{"compound": "GaCoPdHf", "space_group": "F-43m, #216", "method": "rMS-RPBEl", "theoretical band gap [eV]": 0.0}
{"compound": "AgNi", "space_group": "Pmma, #51", "method": "EAM (force field)", "volume [Å³ per atom]": 15}